First-principles data

[LAK on r²SCAN geometries] 4H polytype of SiC (P6₃mc) with manganese substituted for 6.25% of its silicon atoms (3.0×10²¹ dopants per cm³), ordered neutral k-site dopants, 4 C neighbors, undoped-host lattice (r2SCAN), site sym. 3m, w/o SOC (remark: not checked against measurements; another form is close in energy, and other methods may prefer it): calculated average energy of the third-lowest majority-channel gap-state band above the VB edge = 2.07 eV, calculated bottom of the third-lowest majority-spin impurity band in the gap (above the valence band edge) = 1.87 eV, calculated top of the third-lowest majority-spin impurity band in the gap (above the valence band edge) = 2.32 eV, band filling of the third-lowest majority-spin defect band in the gap = 0.0 %, share on Mn of the third-lowest majority-spin impurity band in the gap = 45 %, share on Mn's neighbors of the third-lowest majority-spin impurity band in the gap = 37 %
[TASK on r²SCAN geometries] 4H-SiC (space group P6₃mc) with 1.56% of the Si atoms replaced by V (7.6×10²⁰ cm⁻³), neutral dopants periodically arranged on quasi-cubic sites (4 C neighbors, C_s symmetry), undoped lattice constants from r2SCAN, SOC omitted (remark: not checked against measurements; another form is close in energy, and other methods may prefer it): calculated average energy of the third-lowest majority-channel gap-state band above the VB edge = 2.86 eV, calculated bottom of the third-lowest majority-spin impurity band in the gap (above the valence band edge) = 2.73 eV, calculated top of the third-lowest majority-spin impurity band in the gap (above the valence band edge) = 2.96 eV, band filling of the third-lowest majority-spin defect band in the gap = 0.0 %, share on V of the third-lowest majority-spin impurity band in the gap = 58 %, share on V's neighbors of the third-lowest majority-spin impurity band in the gap = 11 %